Computed values

We ran DFT-r2SCAN on the (101) facet of MgZnAlO$_2$(BO$_3$) (Pbam) and found that its E$_{surf}$ is 1.3 J/m².

We ran DFT-r2SCAN on the (10-17) facet of BaSn(BO$_3$)$_2$ (R-3) and found that its E$_{surf}$ is 0.8 J/m².

We ran r2SCAN+rVV10 on the (0001) facet of Ba$_5$Ru$_2$O$_9$Cl$_2$ (P6$_3$/mmc) and found that its E$_{surf}$ is 0.2 J/m².

When the (11-20) facet of PaNi$_5$ (P6/mmm) is calculated with DFT-r2SCAN, the E$_{surf}$ is 2.2 J/m².

When the (001) surface of CuP15 (P21) is calculated with DFT-r2SCAN, the E$_{surf}$ is 0.1 J/m².

We ran DFT-r2SCAN on the (001) facet of Zn$_2$PtO$_4$ (Cm) and found that its E$_{surf}$ is 1.4 J/m².

We ran DFT-r2SCAN on the (110) surface of layered perovskite Sr2MoO4 (I4/mmm) and found that its E$_{surf}$ is 1.1 J/m².

When the (0001) facet of NaTi$_2$W$_7$Si$_{18}$N$_{36}$ (P-6m2) is calculated with DFT-r2SCAN, the E$_{surf}$ is 0.1 J/m².

When the (0001) facet of Bi$_2$Te$_3$ (P-3m1) is calculated with r2SCAN+D4, the E$_{surf}$ is 0.1 J/m².

We ran DFT-r2SCAN on the (201) facet of HfSn$_3$O$_8$ (P2/m) and found that its E$_{surf}$ is 1.4 J/m².

We ran DFT-r2SCAN on the (010) facet of Cu$_5$Hg$_4$Si (Cmmm) and found that its E$_{surf}$ is 0.4 J/m².

We ran DFT-r2SCAN on the (001) facet of Chevrel-phase MgMo$_3$Se$_4$ (P-1) and found that its E$_{surf}$ is 0.6 J/m².

We ran DFT-r2SCAN on the (22-1) facet of BaAg$_2$GeSeS$_3$ (Cm) and found that its E$_{surf}$ is 0.3 J/m².

We ran r2SCAN+rVV10 on the (010) surface of MnTaN2 (Cmcm) and found that its E$_{surf}$ is 2.3 J/m².

We ran DFT-r2SCAN on the (310) facet of cubic PbTiO$_3$ and found that its E$_{surf}$ is 0.9 J/m².

We ran r2SCAN+rVV10 on the (011) facet of Rh$_4$GaGeAs$_2$ (Pm) and found that its E$_{surf}$ is 1.6 J/m².

When the (10-12) facet of Y$_4$AlN$_3$ (P6$_3$/mmc) is calculated with r2SCAN+rVV10, the E$_{surf}$ is 1.6 J/m².

When the (001) surface of BaPdPtIn2 (P4/nmm) is calculated with DFT-r2SCAN, the E$_{surf}$ is 0.9 J/m².

When the (40-3) surface of Tl3CdICl4 (C2/m) is calculated with r2SCAN+rVV10, the E$_{surf}$ is 0.2 J/m².

We ran DFT-r2SCAN on the (001) facet of MnFeCo$_2$ (P4/nmm) and found that its E$_{surf}$ is 1.6 J/m².

We ran DFT-r2SCAN on the (101) facet of Cu$_5$Sb$_4$Te$_5$ (Imm2) and found that its E$_{surf}$ is 0.3 J/m².

When the (10-11) facet of CsLuO$_2$ (R-3m) is calculated with r2SCAN+rVV10, the E$_{surf}$ is 0.7 J/m².

When the (101) facet of Ti$_5$Ge$_4$ (Pnma) is calculated with DFT-PBEsol, the E$_{surf}$ is 1.9 J/m².

We ran r2SCAN+rVV10 on the (100) surface of Lu2O(CO3)2 (P42/m) and found that its E$_{surf}$ is 0.6 J/m².